Computed values

According to rev-vdW-DF2, a 3-atom Ir cluster on bare α-Al2O3(0001) (unreacted with the surface) (remark: the same calculation in r2SCAN+rVV10 missed its lab check; the flat form isn't level) has an energy of the heaped or upright form less the flat-lying form of 0.16 eV.
According to r2SCAN, the N_O defect in a-Ga-Zn-O (Ga/Zn = 5/1) (4-fold O site, pre-defect distances 1.90/1.92 Å to Ga and 2.01/2.12 Å to Zn) (remark: a learned potential made the glass; not checked against measurements, and a related check on crystals missed; a single hole may be bound too weakly; one site in one model) has a (+1/0) defect level below the bottom of the conduction band of 1.36 eV, a (0/−1) defect level below the bottom of the conduction band of 1.30 eV, a (+1/0) defect level above the top of the valence band of 0.80 eV and a (0/−1) defect level above the top of the valence band of 0.87 eV.